Computed values

| crystal | space group | case | method | remark | result |
|---|---|---|---|---|---|
| Rh3Si2 | P-3m1 | (0001) surface, 10.1 Å film | WC | - | density of states within about 0.2 eV of the Fermi energy 0.541 states/eV per atom |
| ZrV2CN2 | P3m1 | (11-20) surface, 4.5 Å film | PET-OMat-S (machine-learned potential) | - | surface energy σ 2.24 J/m2 |
| WMo2 | P-3m1 | Cr substituting for W, 11.1% Cr | PBEsol | - | density of states within about 0.4 eV of the Fermi energy 0.630 states/eV per atom |
| tetragonal cesium bifluoride | I4/mcm | - | HSE06@PBE | - | theoretical bandgap energy 8.83 eV |
| tetragonal SnSi2CGe2 | I-4m2 | (100) slab, 7.3 Å thick layer | PBE | doubtful | density of states within about 0.2 eV of the Fermi energy 0.373 states/eV per atom |
| trigonal SrMg2FeH8 | P-3m1 | neutral iron-on-magnesium antisite, supercell of 36 atoms | HSE06 | doubtful | theoretical largest energy gap near the Fermi level 3.086 eV |
| orthorhombic HfNF | Pmn2_1 | (100) slab, 5.0 Å thick layer | optB88-vdW | - | electron affinity χ 3.54 eV |
| trigonal Hf3CN2 | P-3m1 | sulfur on the nitrogen site, site fraction 1/8 | r2SCAN | - | a 3.264 angstrom; unit-cell parameter c 7.988 angstrom; doped-site bond distance d_avg, averaged over the 6 nearest neighbours 2.470 angstrom; ΔV_atom/V_atom 3.909 % |
| monoclinic Cs2LiGaH4F2 | C2/m | - | LDA | - | average volume per atom 14.9 A^3/atom |
| monoclinic FeCoPtNi | Cm | - | TPSS | doubtful: it includes the strain energy of another functional's geometry | FePt2Ni–FeCo2Ni mixing energy (Pmm2 endmembers as reference) -13.07 meV/atom |
| orthorhombic NbW3Se8 | Pmm2 | - | LDA | - | density of states within about 0.4 eV of the Fermi energy 0.262 states/eV per atom |
| rhombohedral InGaNAs | R3m | - | PBE | - | a 3.812 angstrom; unit-cell parameter c 18.77 angstrom; mass density 5.768 g/cm³; mean distance to the closest neighbouring atom 2.158 angstrom; minimum interatomic distance 1.964 angstrom |